crystal; space group; system; functional; remark; mh* (harmonic average over directions) [m_0]
SnSi4O9; C2, no. 5; -; HISS; doubtful; 2.572
SnGe2SiO8; Cmmm, no. 65; -1.6% uniaxial strain along [010]; DFT (LDA); -; 1.336